NiPtSi2 (P21), at 12 GPa | PBE | N(EF) 0.180 states/eV per atom
La2NiZnS6 (No. 148), +3% equibiaxial strain in (0001) | PBE | N(EF) 0.505 states/eV per atom | energy difference ΔE with respect to the unstrained lattice 13.08 meV per atom | average in-plane stress (tensile positive) 3.489 GPa
ordered Sn0.5Ge0.5Te (No. 31) | LDA | N(EF) 0.031 states/eV per atom
TaZn2 (Fd-3m) | PBE | N(EF) 0.389 states/eV per atom | Hill shear modulus 94.52 GPa | E_VRH 235.4 GPa | C11 284.7 GPa | C12 88.42 GPa | C44 92.18 GPa
AgBi2 (No. 63) | r2SCAN (remark: doubtful) | N(EF) 0.408 states/eV per atom
ordered Ta0.5Nb0.5C (No. 187) | r2SCAN (remark: doubtful) | N(EF) 0.456 states/eV per atom | mean Fermi speed 6.014 10⁵ m/s
VN (P4/nmm), at 2 GPa | vdW-DF-cx | N(EF) 0.753 states/eV per atom | mean Fermi speed 4.595 10⁵ m/s
Zr3TiSiAl3 (No. 6) | PBEsol (remark: doubtful) | N(EF) 0.613 states/eV per atom
YCd4PO4 (No. 123), +2.4% equibiaxial strain in (001) | rev-vdW-DF2 (remark: doubtful: the k-mesh, or the interpolation on it, may be too coarse) | N(EF) 0.012 states/eV per atom
Fe2CoAg (No. 47) | PBEsol | N(EF) 0.687 states/eV per atom | mean Fermi speed 3.381 10⁵ m/s | spin polarization ratio near the Fermi energy -48.24 % | highest spin magnetic moment among all atomic sites 2.610 μB
TiTa (Cmmm), +0.5% biaxial strain in the (010) plane | r2SCAN | N(EF) 1.707 states/eV per atom | mean Fermi speed 3.582 10⁵ m/s | energy difference ΔE with respect to the unstrained lattice 0.474 meV per atom | average in-plane stress (tensile positive) 0.959 GPa
Ag2Ga (No. 189), pressurized to 6 GPa | PBE (remark: doubtful) | N(EF) 0.320 states/eV per atom